Calculated properties

With HSE06, we obtain for the Pu-In compound PuIn<sub>2</sub> in Cmmm (+2.25% biaxial strain in the (100) plane, other dimensions held) (remark: not the ground state; doubtful: the result may have an error that comes from the set-up or the analysis) a largest spin moment on one atom of 5.043 μB.

With TASK, we obtain for HoOF (holmium oxide fluoride) in R-3m a largest spin moment on one atom of 3.870 μB.

With HSE06, we obtain for PbRuO3 in Pnma (at 8 GPa) a largest spin moment on one atom of 1.380 μB.

Calculations on the sodium manganese tin oxide Na<sub>2</sub>MnSnO<sub>4</sub> in P2/m (spins ferromagnetic) with r²SCAN yield a largest spin moment on one atom of 4.515 μB.

Calculations on NiNb2O6 in P42/mnm with HSE06 yield a largest spin moment on one atom of 1.731 μB and an energy relative to the Cmmm order of -37.77 meV/atom.

Calculations on Fe<sub>3</sub>As<sub>2</sub>O<sub>8</sub> in P-1 (+2% biaxial strain in the (001) plane) with SCAN+rVV10 yield a largest spin moment on one atom of 3.665 μB.

With HSE12s, we obtain for Ba<sub>2</sub>FeTaO<sub>6</sub> (barium iron tantalate) in P4/mmm (remark: not the ground state) a largest spin moment on one atom of 4.344 μB.

Calculations on the molybdenum platinum telluride MoPt<sub>2</sub>Te<sub>6</sub> in C2/m with HSE06 yield a largest spin moment on one atom of 2.411 μB.

Calculations on TiAlO3 in R-3 with HSE06 yield a largest spin moment on one atom of 0.859 μB.

Calculations on the potassium sodium manganese chloride KNaMnCl<sub>6</sub> in P312 with r2SCAN+rVV10 yield a largest spin moment on one atom of 2.982 μB.

With r²SCAN, we obtain for LaCo2GeSb in P4/nmm (on the lattice of LaAg2GeSb) a largest spin moment on one atom of 2.154 μB.

With rVV10, we obtain for CoPtBr6 in C2/m (spins alternating (010) planes) a largest spin moment on one atom of 2.420 μB and an energy relative to the ferromagnetic start of -9.32 meV per Co atom.

With HSE06, we obtain for the lithium scandium osmium oxide LiSc<sub>2</sub>OsO<sub>6</sub> in P2<sub>1</sub>/c (+1% biaxial strain in the (001) plane) a largest spin moment on one atom of 2.201 μB.

Calculations on the cesium chromium selenide Cs<sub>4</sub>CrSe<sub>4</sub> in I-42m (on the lattice of Cs4CrTe4) with MS2 yield a largest spin moment on one atom of 1.902 μB.

With HSE06, we obtain for wurtz-kesterite Ag<sub>2</sub>FeSiS<sub>4</sub> (spins up-down-up-down) a largest spin moment on one atom of 3.454 μB.

Calculations on CsMnC<sub>3</sub>N<sub>3</sub> in Fm-3m with HSE06 yield a largest spin moment on one atom of 1.775 μB.